Calculated properties

compound  symmetry  case  theory  surface energy [J/m2]
tetragonal intermetallic LaPdPtGa2  P4/nmm  (001) facet  r2SCAN  1.24
tetragonal lanthanum nickel arsenide (LaNiAs2)  P4/nmm  (101) facet, no spin  r2SCAN+rVV10  1.07
cubic NaPF6  Fm-3m  (110) facet  r2SCAN+rVV10  0.28
orthorhombic sodium lutetium titanium oxide (NaLuTi2O6)  Pmn21  (010) facet  r2SCAN  1.04
CaAg2Cd9  I41/amd  (110) surface, another cut  r2SCAN  0.74
tetragonal AlSr2BaO4F  I4/mcm  (101) facet  r2SCAN  0.98
Sm2Pt3Ge5  Ibam  (021) surface  r2SCAN  1.03
Mn5Ge  P-1  (211) surface  r2SCAN  1.24
tetragonal intermetallic TiHg  P4/mmm  (211) facet  r2SCAN  1.45
perovskite NiErO3  Pnma  (111) facet  r2SCAN  1.55
orthorhombic strontium iridium oxide (Sr2IrO5)  Pnma  (102) facet  r2SCAN+rVV10  1.07
orthorhombic intermetallic Sc4IrAl3  Pmmm  (011) facet  r2SCAN  1.62
orthorhombic Fe6GeB2  Immm  (111) facet  r2SCAN  1.85
orthorhombic intermetallic Zr2Co2Zn  Immm  (112) facet  r2SCAN  1.86
L12 MnNi3  Pm-3m  (221) surface  r2SCAN  2.42
Fe5Sn7  I4mm  (110) surface  r2SCAN  0.76